r2SCAN+rVV10 gives Ge2I3Br [R-3m] a mass density of 4.88 g/cm³, a formation energy with respect to competing phases of 12 meV atom⁻¹ and a cohesive energy (E_coh) of 2.69 eV atom⁻¹. r2SCAN, from the Fermi surface gives D022 Al3V a directionally averaged Drude plasma energy of 1.16 eV. r2SCAN+rVV10 predicts that BeB2Te4 [I-4, No. 82] has a lowest optical phonon frequency at Γ of 98 cm-1 and a max. Gamma-point phonon frequency (incl. LO/TO splitting) of 567 cm-1. linear response in r2SCAN predicts that LaAg2Si2 [I4/mmm] has an electron-phonon mass enhancement parameter λ of 0.24.